First-principles data

At the DFT-LDA level, the neutral Hᵢ defect in AuBiOS in Cmme, No. 67 (32-atom cell, μ_i = μ_i(pure element)) (remark: doubtful: it includes the strain energy of another functional's geometry) shows a formation enthalpy of 0.87 eV.
According to HSE06 hybrid DFT, the neutral Va_Sc defect (15-fold site) in Sc₂Ru₁₂P₇ in P-6, No. 174 (42-atom cell, μ_i = μ_i(pure element)) (remark: doubtful: it includes the strain energy of another functional's geometry) has a formation enthalpy of 5.57 eV.